{"formula": "Si-N bond breaking by aqueous NH₄⁺/HF₂⁻ etchant in the Si nitride model cluster Si(OH)₃-NH₂", "case": "extra explicit H2O: 3, etchant: 1 mol/L, preassociated, mechanism: associative", "xc": "LC-ωPBE-D3(BJ)/SMD//B3LYP-D4", "remark": "this method missed its lab check; ωB97M-V's Si-N barriers are far below those from measured etch rates", "Gibbs energy barrier at 25 °C (largest rise from the reactants or any minimum reached first) [kJ/mol]": 21.8, "log10 of the Eyring rate per bond in s⁻¹ (25 °C, 1 mol/L of preassociated etchant)": 9.0}
{"formula": "GeH(OH)₂-GeH₃ + F⁻ reaction in water (Ge-Ge cleavage, Ge cluster model)", "case": "3 additional explicit waters, etchant concentration 1 mol/L, associative mechanism, alternative to the lowest-energy path located", "xc": "PBE0-D3(BJ)/SMD//B3LYP-D4", "remark": "this method missed its lab check; ωB97M-V's barriers for Ge and SiGe are far above those from measured etch rates", "Gibbs energy barrier at 25 °C (largest rise from the reactants or any minimum reached first) [kJ/mol]": 118.4}
{"formula": "aqueous cleavage of the Si-C bond of Si(OH)3-CH2OH (a cluster model of a low-k film, as made or after a plasma) by water", "case": "associative pathway in pure water, 3 extra explicit H2O", "xc": "PBE0-D3(BJ)/SMD//B3LYP-D4", "remark": "this method missed its lab check", "Gibbs energy barrier at 25 °C (largest rise from the reactants or any minimum reached first) [kJ/mol]": 169.9, "log10 of the Eyring rate per bond in s⁻¹ (25 °C, in pure water)": -17.0}
{"formula": "wet-etch step in which aqueous H₂PO₄⁻ breaks the Si-O bond of the SiO₂ cluster model SiF₃-OSi(OH)₃", "case": "microsolvated by 3 extra waters, 1 mol/L etchant, associative route", "xc": "PBE0-D3(BJ)/SMD//B3LYP-D4", "remark": "this method missed its lab check", "Gibbs energy barrier at 25 °C (largest rise from the reactants or any minimum reached first) [kJ/mol]": 41.5, "log10 of the Eyring rate per bond in s⁻¹ (25 °C, 1 mol/L of etchant)": 5.5}
{"formula": "cleavage of the Si–O bond by HF in water for the Si(OSiH₃)₂(OH)-OSiH₃ cluster model of SiO₂", "case": "microsolvated by 3 extra waters, 1 mol/L etchant, associative route", "xc": "ωB97M-V/SMD//B3LYP-D4", "remark": "this method missed its lab check", "Gibbs energy barrier at 25 °C (largest rise from the reactants or any minimum reached first) [kJ/mol]": 58.8, "log10 of the Eyring rate per bond in s⁻¹ (25 °C, 1 mol/L of etchant)": 2.5, "log10 of the second-order Eyring rate constant per bond in L mol⁻¹ s⁻¹ (25 °C, dilute limit)": 2.5}
{"formula": "Si(NH₂)₂(OH)-NH₂ + HF reaction in water (Si–N bond breaking, silicon nitride cluster model)", "case": "microsolvated by 3 extra waters, 1 mol/L etchant, associative route", "xc": "ωB97M-V/C-PCM//B3LYP-D4", "remark": "this method missed its lab check; ωB97M-V's Si-N barriers are far below those from measured etch rates", "Gibbs energy barrier at 25 °C (largest rise from the reactants or any minimum reached first) [kJ/mol]": 28.8, "log10 of the Eyring rate per bond in s⁻¹ (25 °C, 1 mol/L of etchant)": 7.7}
{"formula": "breaking of the Si-N bond by OH⁻(aq) in SiN_x modeled as the cluster Si(OH)₃-NHSiH₃", "case": "microsolvated by 3 extra waters, 1 mol/L etchant, associative route", "xc": "LC-ωPBE-D3(BJ)/SMD//B3LYP-D4", "remark": "this method missed its lab check; ωB97M-V's Si-N barriers are far below those from measured etch rates", "Gibbs energy barrier at 25 °C (largest rise from the reactants or any minimum reached first) [kJ/mol]": 55.4, "log10 of the Eyring rate per bond in s⁻¹ (25 °C, 1 mol/L of etchant)": 3.1}
{"formula": "cleavage of the Ge–Si bond by aqueous F⁻ in the GeH(GeH₃)₂-SiH₃ cluster model of SiGe", "case": "3 additional explicit H₂O, etchant at 1 mol L⁻¹, alternative pathway (direct, no adduct) rather than the lowest found", "xc": "LC-ωPBE-D3(BJ)/SMD//B3LYP-D4", "remark": "this method missed its lab check; rough, as a constrained structure stands in for a saddle; ωB97M-V's barriers for Ge and SiGe are far above those from measured etch rates", "Gibbs energy barrier at 25 °C (largest rise from the reactants or any minimum reached first) [kJ/mol]": 197.2}
{"formula": "aqueous etch step in which HF₂⁻ breaks the Si-O bond of the Sn-silicate cluster Si(OH)₃-OSn(OH)₃", "case": "3 additional explicit waters, etchant concentration 1 mol/L, associative mechanism, alternative to the lowest-energy path located", "xc": "LC-ωPBE-D3(BJ)/SMD//B3LYP-D4", "remark": "this method missed its lab check; the metal has fewer neighbors than in many solids, so may react far more easily than its film; the metal may hold too few waters; forms with a further bridge, which can be much lower, were left out", "Gibbs energy barrier at 25 °C (largest rise from the reactants or any minimum reached first) [kJ/mol]": 48.4}
{"formula": "nucleophilic attack by F⁻(aq) on the SiON model cluster Si(OSiH₃)₂(NH₂)-NHSiH₃ with rupture of the Si–N bond", "case": "3 additional explicit waters, etchant concentration 1 mol/L, associative mechanism, alternative to the lowest-energy path located", "xc": "PBE0-D3(BJ)/SMD//B3LYP-D4", "remark": "this method missed its lab check; ωB97M-V's Si-N barriers are far below those from measured etch rates", "Gibbs energy barrier at 25 °C (largest rise from the reactants or any minimum reached first) [kJ/mol]": 89.2}
{"formula": "Si(CH₃)₃–NHSiH₃ + H2O (aqueous Si–N cleavage assisted by H₃PO₄, SiCN cluster model)", "case": "3 additional explicit water molecules, 1 M etchant, direct pathway without adduct formation", "xc": "ωB97M-V/SMD//B3LYP-D4", "remark": "this method missed its lab check; ωB97M-V's Si-N barriers are far below those from measured etch rates", "Gibbs energy barrier at 25 °C (largest rise from the reactants or any minimum reached first) [kJ/mol]": 47.9, "log10 of the Eyring rate per bond in s⁻¹ (25 °C, 1 mol/L of etchant)": 4.4, "log10 of the second-order Eyring rate constant per bond in L mol⁻¹ s⁻¹ (25 °C, dilute limit)": 4.4}
{"formula": "reaction of the SiGe model cluster Ge(SiH₃)(OH)₂-SiH₃ with two molecules of HF in water that breaks the Ge–Si bond", "case": "direct mechanism with no adduct intermediate, 3 additional explicit waters, preformed etchant complex at 1 mol/L", "xc": "ωB97M-V/C-PCM//B3LYP-D4", "remark": "this method missed its lab check; ωB97M-V's barriers for Ge and SiGe are far above those from measured etch rates", "Gibbs energy barrier at 25 °C (largest rise from the reactants or any minimum reached first) [kJ/mol]": 162.3, "log10 of the Eyring rate per bond in s⁻¹ (25 °C, 1 mol/L of preassociated etchant)": -15.6}
{"formula": "HF attack in aqueous solution that breaks the Si–Si bond of Si(OH)₂-Si on a (100)-type edge of a ten-atom silicon cage passivated with hydrogen", "case": "microsolvated by 3 extra waters, 1 mol/L etchant, associative route", "xc": "PBE0-D3(BJ)/SMD//B3LYP-D4", "remark": "this method missed its lab check; the vibrations don't confirm a saddle", "Gibbs energy barrier at 25 °C (largest rise from the reactants or any minimum reached first) [kJ/mol]": 61.3, "log10 of the Eyring rate per bond in s⁻¹ (25 °C, 1 mol/L of etchant)": 2.1}
{"formula": "aqueous cleavage of the Si-O bond of Si(OH)2-O in the ring Si(OH)2O(Si(OH)2O)3 (a cluster model of SiO2) by water (helped by H3PO4)", "case": "3 additional explicit waters, etchant concentration 1 mol/L, associative mechanism, alternative to the lowest-energy path located", "xc": "ωB97M-V/SMD//B3LYP-D4", "remark": "this method missed its lab check", "Gibbs energy barrier at 25 °C (largest rise from the reactants or any minimum reached first) [kJ/mol]": 90.9}
{"formula": "breaking of the Si-N bond by H₂F₃⁻(aq) in SiN_x modeled as the cluster Si(OH)₃-NHSiH₃", "case": "microsolvated by 3 extra waters, 1 mol/L etchant, associative route", "xc": "r²SCAN-D4/SMD//B3LYP-D4", "remark": "this method missed its lab check; ωB97M-V's Si-N barriers are far below those from measured etch rates", "Gibbs energy barrier at 25 °C (largest rise from the reactants or any minimum reached first) [kJ/mol]": 43.8, "log10 of the Eyring rate per bond in s⁻¹ (25 °C, 1 mol/L of etchant)": 5.1}
{"formula": "wet-etch step in which aqueous OH⁻ breaks the Ga-As bond of the GaAs cluster model Ga(OH)₂(H₂O)-AsH₂", "case": "reactants plus 3 explicit H2O, etchant conc. 1 M, hydrolysis route", "xc": "PBE0-D3(BJ)/SMD//B3LYP-D4", "remark": "this method missed its lab check; the metal has fewer neighbors than in many solids, so may react far more easily than its film; the metal may hold too few waters; ωB97M-V's barriers on metals are below measured ones", "Gibbs energy barrier at 25 °C (largest rise from the reactants or any minimum reached first) [kJ/mol]": 82.3, "log10 of the Eyring rate per bond in s⁻¹ (25 °C, 1 mol/L of etchant)": -1.6}
{"formula": "Ge–Ge oxidation by H₂O₂(aq) in the Ge(GeH₃)₃-GeH₃ cluster model of Ge", "case": "etchant conc. 1 M, single-step oxidation, 3 added explicit H₂O", "xc": "LC-ωPBE-D3(BJ)/SMD//B3LYP-D4", "remark": "this method missed its lab check; B3LYP-D4 and ωB97M-V disagree, so the saddle may be misplaced; ωB97M-V's barriers for Ge and SiGe are far above those from measured etch rates", "Gibbs energy barrier at 25 °C (largest rise from the reactants or any minimum reached first) [kJ/mol]": 210.9, "log10 of the Eyring rate per bond in s⁻¹ (25 °C, 1 mol/L of etchant)": -24.1}
{"formula": "the aqueous cleavage of the Si-N bond of Si(NH2)3-NHSiH3 (a cluster model of silicon nitride) by OH⁻ with N(CH3)4⁺", "case": "3 further explicit waters, etchant at 1 mol/L, its parts already together, associative path", "xc": "LC-ωPBE-D3(BJ)/SMD//B3LYP-D4", "remark": "this method missed its lab check; ωB97M-V's Si-N barriers are far below those from measured etch rates", "Gibbs energy barrier at 25 °C (largest rise from the reactants or any minimum reached first) [kJ/mol]": 74.4, "log10 of the Eyring rate per bond in s⁻¹ (25 °C, 1 mol/L of preassociated etchant)": -0.2}
{"formula": "wet-etch step in which aqueous NH₂O⁻ breaks the Si-O bond of the SiO₂ cluster model Si(OH)F₂-OSiH₃", "case": "3 additional explicit waters, etchant concentration 1 mol/L, associative mechanism, alternative to the lowest-energy path located", "xc": "LC-ωPBE-D3(BJ)/SMD//B3LYP-D4", "remark": "this method missed its lab check", "Gibbs energy barrier at 25 °C (largest rise from the reactants or any minimum reached first) [kJ/mol]": 97.6}
{"formula": "wet-etch step in which aqueous HF₂⁻ breaks the Si-Ge bond of the SiGe cluster model SiH₂(OH)-Ge(GeH₃)₃", "case": "microsolvated by 3 extra waters, 1 mol/L etchant, associative route", "xc": "ωB97M-V/C-PCM//B3LYP-D4", "remark": "this method missed its lab check; ωB97M-V's barriers for Ge and SiGe are far above those from measured etch rates", "Gibbs energy barrier at 25 °C (largest rise from the reactants or any minimum reached first) [kJ/mol]": 59.5, "log10 of the Eyring rate per bond in s⁻¹ (25 °C, 1 mol/L of etchant)": 2.4}
{"formula": "wet-etch step in which aqueous OH⁻ breaks the Si-O bond of the SiO₂ cluster model Si(OSiH₃)(OH)₂-OSiH₃", "case": "microsolvated by 3 extra waters, 1 mol/L etchant, associative route", "xc": "ωB97M-V/C-PCM//B3LYP-D4", "remark": "this method missed its lab check", "Gibbs energy barrier at 25 °C (largest rise from the reactants or any minimum reached first) [kJ/mol]": 51.9, "log10 of the Eyring rate per bond in s⁻¹ (25 °C, 1 mol/L of etchant)": 3.7}
{"formula": "cleavage of the Y–O bond by HF in water for the Y(OH)₂(H₂O)-OY(OH)₂(H₂O) cluster model of Y₂O₃", "case": "with 3 extra explicit water molecules and 1 M etchant, route where the new group first attaches to the metal", "xc": "LC-ωPBE-D3(BJ)/SMD//B3LYP-D4", "remark": "this method missed its lab check; the metal has fewer neighbors than in many solids, so may react far more easily than its film; the metal may hold too few waters; ωB97M-V's barriers on metals are below measured ones; forms with a further bridge, which can be much lower, were left out", "Gibbs energy barrier at 25 °C (largest rise from the reactants or any minimum reached first) [kJ/mol]": 32.7, "log10 of the Eyring rate per bond in s⁻¹ (25 °C, 1 mol/L of etchant)": 7.1}
{"formula": "aqueous cleavage of the Si-Si bond of SiF-Si under the dimer of a nine-atom cage cut from Si(100) and capped with H (a cluster model of silicon) by HF", "case": "3 additional explicit waters, etchant concentration 1 mol/L, associative mechanism, alternative to the lowest-energy path located", "xc": "r²SCAN-D4/SMD//B3LYP-D4", "remark": "this method missed its lab check; the vibrations don't confirm a saddle", "Gibbs energy barrier at 25 °C (largest rise from the reactants or any minimum reached first) [kJ/mol]": 83.7}
{"formula": "splitting of the silicon–hydrogen bond of Si(OSiH₃)₂(SiH₃)–H (a cluster mimicking the native oxide film on silicon) by HF₂⁻ in water", "case": "3 additional explicit waters, etchant concentration 1 mol/L, associative mechanism, alternative to the lowest-energy path located", "xc": "PBE0-D3(BJ)/SMD//B3LYP-D4", "remark": "this method missed its lab check; rough, as a constrained structure stands in for a saddle", "Gibbs energy barrier at 25 °C (largest rise from the reactants or any minimum reached first) [kJ/mol]": 107.0}
{"formula": "rupture of the Ge–H bond in GeH(GeH₃)(OH)-H (a cluster representing germanium) on reaction with HF₂⁻ in aqueous medium", "case": "3 additional explicit waters, etchant concentration 1 mol/L, associative mechanism, alternative to the lowest-energy path located", "xc": "r²SCAN-D4/SMD//B3LYP-D4", "remark": "this method missed its lab check; rough, as a constrained structure stands in for a saddle; ωB97M-V's barriers for Ge and SiGe are far above those from measured etch rates", "Gibbs energy barrier at 25 °C (largest rise from the reactants or any minimum reached first) [kJ/mol]": 101.1}
{"formula": "Si–O bond cleavage by aqueous HF₂⁻ at SiF₂-O in the SiF₂O(SiH₂O)₂ ring (a cluster model of strained SiO₂)", "case": "microsolvated by 3 extra waters, 1 mol/L etchant, associative route", "xc": "LC-ωPBE-D3(BJ)/SMD//B3LYP-D4", "remark": "this method missed its lab check", "Gibbs energy barrier at 25 °C (largest rise from the reactants or any minimum reached first) [kJ/mol]": 25.8, "log10 of the Eyring rate per bond in s⁻¹ (25 °C, 1 mol/L of etchant)": 8.3}
{"formula": "Ge–H bond oxidation in GeH(GeH₃)F-H (Ge cluster model) by aqueous HO₂⁻", "case": "reactants plus 3 explicit H2O, etchant conc. 1 M, multistep oxidative route", "xc": "PBE0-D3(BJ)/SMD//B3LYP-D4", "remark": "this method missed its lab check; ωB97M-V's barriers for Ge and SiGe are far above those from measured etch rates", "Gibbs energy barrier at 25 °C (largest rise from the reactants or any minimum reached first) [kJ/mol]": 100.2, "log10 of the Eyring rate per bond in s⁻¹ (25 °C, 1 mol/L of etchant)": -4.8}
{"formula": "the aqueous cleavage of the Si-O bond of SiF2-O in the ring SiF2O(SiH2O)3 (a cluster model of SiO2) by OH⁻", "case": "3 further explicit waters, etchant at 1 mol/L, associative path", "xc": "ωB97M-V/SMD//B3LYP-D4", "remark": "this method missed its lab check", "Gibbs energy barrier at 25 °C (largest rise from the reactants or any minimum reached first) [kJ/mol]": 66.3, "log10 of the Eyring rate per bond in s⁻¹ (25 °C, 1 mol/L of etchant)": 1.2}
{"formula": "Si–H bond-breaking reaction of the model silicon cluster SiH(SiH₃)₂-H with HF₂⁻ in water", "case": "no further explicit waters, etchant at 1 mol/L, associative path", "xc": "DLPNO-CCSD(T)/CBS//B3LYP-D4 plus ωB97M-V/SMD solvation", "remark": "this method missed its lab check; with so few waters the separated reactants lie too high, so the etchant seems too reactive", "Gibbs energy barrier at 25 °C (largest rise from the reactants or any minimum reached first) [kJ/mol]": 79.4, "log10 of the Eyring rate per bond in s⁻¹ (25 °C, 1 mol/L of etchant)": -1.1}
{"formula": "Si–H bond-breaking reaction of Si(GeH₃)F₂–H, a cluster model for SiGe, with HF₂⁻(aq)", "case": "microsolvated by 3 extra waters, 1 mol/L etchant, associative route", "xc": "ωB97M-V/C-PCM//B3LYP-D4", "remark": "this method missed its lab check", "Gibbs energy barrier at 25 °C (largest rise from the reactants or any minimum reached first) [kJ/mol]": 28.9, "log10 of the Eyring rate per bond in s⁻¹ (25 °C, 1 mol/L of etchant)": 7.7}
{"formula": "cleavage of the Zr–O bond by HCl in water for the ZrF₃-OZr(OH)₃ cluster model of ZrO₂", "case": "3 extra explicit H2O, [preassociated etchant] = 1 M, via initial coordination of the entering group to the metal", "xc": "r²SCAN-D4/SMD//B3LYP-D4", "remark": "this method missed its lab check; the metal has fewer neighbors than in many solids, so may react far more easily than its film; the metal may hold too few waters; ωB97M-V's barriers on metals are below measured ones; forms with a further bridge, which can be much lower, were left out", "Gibbs energy barrier at 25 °C (largest rise from the reactants or any minimum reached first, even off the path) [kJ/mol]": 57.5, "log10 of the Eyring rate per bond in s⁻¹ (25 °C, 1 mol/L of preassociated etchant)": 2.7}
{"formula": "the aqueous cleavage of the Si-O bond of Si(OH)-O at a bridgehead of the cage Si(OSiH2O)3SiH (a cluster model of SiO2) by HF2⁻", "case": "3 further explicit waters, etchant at 1 mol/L, associative path", "xc": "r²SCAN-D4/SMD//B3LYP-D4", "remark": "this method missed its lab check", "Gibbs energy barrier at 25 °C (largest rise from the reactants or any minimum reached first) [kJ/mol]": 39.3, "log10 of the Eyring rate per bond in s⁻¹ (25 °C, 1 mol/L of etchant)": 5.9}